DFT results

compound & symmetry & system & method & volume [Å³ per atom] \\
\hline
ZrSnSe4 & Imma & +1% biaxial strain in the (100) plane & PBE & 28.1 \\